{"formula": "monoclinic InGaZnO₄", "sg": "P2/m", "case": "substitutional F impurity at the O site next to a substitutional Li impurity at the Zn site, Ga and Zn ordered in rows, charge +1, spin 1/2, on the O site with 3 In and 1 Zn at a mean 2.12 Å, about Cs symmetry, nucleus: O with 2 Ga at 1.91 to 2.09 Å and 2 Zn at 1.98 to 2.02 Å, 2.69 Å from the atom with the most spin, mean of 2 alike", "xc": "HSE06", "isotropic hyperfine parameter a for ¹⁷O [MHz]": -6.05, "b(¹⁷O) in A∥ = a + 2b [MHz]": -7.82, "electric quadrupole interaction constant eQV_zz/h of O-17 [MHz]": -2.27, "asymmetry of the EFG tensor": 0.68, "spin density integrated over the atom's Voronoi cell [electrons]": 0.041, "l = 0 projected spin population in the atom's PAW sphere [electrons]": 0.001}
{"formula": "bare Cu(111)", "case": "reaction HfCp(NMe2)3 → C11H22HfN3* + H* (by C-H scission; HfCp(NMe2)3 = (cyclopentadienyl)tris(dimethylamido)hafnium) at a full inhibitor layer of trichloro(propyl)silane (bound by Si(nPr)Cl3 → SiC3H7Cl2* + Cl*; 2.0 per nm²), less one molecule per cell,, 1.48 nm² cell, gas at 10 Pa", "xc": "transition-state theory on optB88-vdW//r2SCAN+rVV10", "remark": "not checked against measurements; an unconfirmed saddle; the inhibitors move aside, over an unknown barrier; with estimated vibrations", "Arrhenius activation energy of the reaction from the adsorbed state at 250 °C [eV]": 0.53, "log10 of the rate constant from the adsorbed state in s⁻¹ at 250 °C": 7.7, "base-10 logarithm of the reverse rate coefficient in s⁻¹ at 250 °C": 11.6, "log10 of the reactive sticking probability at 250 °C": 0.0}
{"formula": "bixbyite In₂O₃", "case": "Au interstitial", "xc": "r2SCAN with HSE06 band edges", "remark": "a lower state may be missing; such peaks were too low in GaN", "free-to-bound emission peak (radiative electron capture, initial q = +2) [eV]": 0.74}
{"formula": "amorphous ZrF₄ (a-ZrF₄)", "case": "top Zr atom (originally bonded to 6 F) carrying 1 CH3 (the surface has 1 F fewer), A = 1.39 nm² per surface cell", "xc": "r2SCAN+rVV10", "remark": "one site of one small amorphous model", "net Bader charge on the Zr atom [e]": 2.69, "overall QTAIM (Bader) charge of the ligands [e]": -0.44, "outward relaxation of the Zr atom [Å]": -0.01, "smallest bond length linking the zirconium atom to the surface [Å]": 2.11, "residual coordination number of the Zr atom to the surface": 5}